formula, case, functional, remark, result
gas-phase dissociative ionization e⁻ + Pd(OH)(dmap) → Pd(dmap) + OH⁺ + 2 e⁻, dmap: 1-dimethylamino-2-propoxo, r²SCAN-D4//ωB97X-D3(BJ), not checked against measurements, thermodynamic threshold (T = 0 K) 16.09 eV
unsupported (011) thin film of polar orthorhombic HfO2 (space group Pmn21) with a thickness of 5 metal-atom layers, "indexed on a 3.4 × 5.1 × 3.8 Å cell, at -1.5% biaxial strain, bare, faces named by its polarization as cut", LDA on r²SCAN+rVV10 geometries, "not checked against measurements; the film left that phase as it relaxed, and what it became depends on the search", "slab excess energy over the equally strained bulk, divided by the combined area of both faces 1.122 J/m2; total energy referenced to the zero-strain bulk monoclinic phase (space group P21/c) 394.4 meV per cation; vacuum-level shift on going from the negatively to the positively polarised face 0.00 eV"
BPSG oxide with atomic ratios B/Si = 3/14 and P/Si = 2/14 (simulation cell Si28B6P4O75), "reaction P-O + HBr → P-Br + H-O of one molecule with one P-O bond, at one 1.56 Å bond picked for a low transition state, with the attacked P bonded to 4 O, and the leaving O to 1 B and 1 P at an angle of 110° to the bond, at the transition state", r²SCAN+rVV10, the glass is a bond-switching model; other bonds change too; the highest of 3 saddles; a higher saddle may lie on the way, leaving-group distance d(P–O_lg) at the attacked P 2.16 Å; P–Br distance (attacked atom to the molecule's Br) 2.19 Å; interatomic distance between the reacting molecule's Br and the migrating H 3.28 Å; O···H distance (leaving atom to transferred atom) 0.97 Å
"vacancy-compensated Y-doped HfO2 in the antipolar Pbca structure, 6.25% Y on cation sites, 1.56% V_O on O sites", "in-plane lattice fixed to the polar phase's (001) plane at 0% biaxial strain, most stable orientation of this phase, one Hf30Y2O63 special quasirandom structure", HSE06 on r²SCAN+rVV10 geometries, not checked against measurements, energy above the polar Pca2_1 film -10.2 meV per formula unit
bare Ir(111), "ordered monolayer of the phosphonic acid C18H39O3P (R-PO(OH)2 → RPO3* + H2, R = octadecyl)", BEEF-vdW on rev-vdW-DF2 geometries, this kind of calculation missed its lab check, "grafting density giving the lowest per-molecule energy (of 3.93, 4.49 and 5.24) 3.93 molecules/nm²"
α-cristobalite SiO2(101) with 4.9 single silanols per nm², "O atom (in C3H9O4Si; bonded to O and C) of the adsorbed product of the step O-SiHMe(OEt)* + O3 → O-SiH(OEt)(OOOMe)* (earlier: SiHMe(OEt)2 binds at O-H and loses OEt as EtOH), coverage 0.61 per nm²", PBEsol ΔSCF on r²SCAN+rVV10 geometries, "its lab check passed, but had no case like this; the product may have lower forms; less sure, as electrons probably drifted into a level that the hole pulls down", "O 1s binding energy (referenced to the vacuum level of the adsorbate-free surface, calibrated to one measured line) 539.67 eV; O 1s BE shift from the substrate signal 1.72 eV"
dissociation of adsorbed CH3OH into adsorbed CH3O and H on Cl-precovered Mo(110) (8.9 Cl atoms per nm²), supercell area of 1.12 nm², r²SCAN+rVV10//rev-vdW-DF2, "the same calculation in rev-vdW-DF2 missed its lab check on clean surfaces' barriers; the layer rearranges into a higher form than its reference, and a lower one may exist", reverse activation energy relative to the separately adsorbed products 1.74 eV
regular Si-Si bond with added 2 H near the interface of SiO2 on relaxed Si0.25Ge0.75(001), 0.7 Å from interface 2 on the Si0.25Ge0.75 side, HSE, one site in one model; shallow levels aren't counted, charge state stable throughout the band gap of Si0.25Ge0.75 0.00 e
diamond-cubic germanium, "defect pair of a substitutional C dopant and a substitutional N dopant, spin-polarized, total moment 1 μB at charge state -2 and 0 μB at charge state -3", DD-r²SCAN, "it has rearranged away from the named sites; one charge is never the lowest (negative U); depends on the cell's size; such barriers missed their lab check, and real ones can be far lower", "classical barrier for electron capture at charge state -2 (configuration-coordinate diagram) 0.00 eV; E_b (Marcus), electron capture, q = -2 0.00 eV"
α-alumina, "defect pair of Al-site Si and the H interstitial, spin-polarized, total moment 1 μB at charge state -1 and 0 μB at charge state -2, not the lowest-energy structure but a metastable one at charge state -1", HSE, "it has rearranged away from the named sites; such barriers missed their lab check, and real ones can be far lower", "classical barrier for electron capture at charge state -1 (configuration-coordinate diagram) 0.02 eV; E_b (Marcus), electron capture, q = -1 0.02 eV; hole capture barrier from Marcus theory (initial charge state -2) 2.20 eV"
Ga2O3 (amorphous), "Ga atom (bonded to 4 O at 1.82 to 1.85 Å), sample 6, generated by quenching, no defect introduced", r²SCAN, such values missed their lab check; a learned potential made the glass, ⁷¹Ga quadrupole coupling constant (C_Q) -16.7 MHz; η_Q 0.66
"GaAs(110) slab, initially bare, with H surface coverage of 17.7 atoms per square nanometre", 1.35 nm² supercell, r²SCAN+rVV10, "a rebuilt layer, which a real surface needn't reach", "average Bader charge on added H atoms coordinated to 1 As -0.21 e; d(H-As), mean for added H bonded to 1 As 1.509 Å"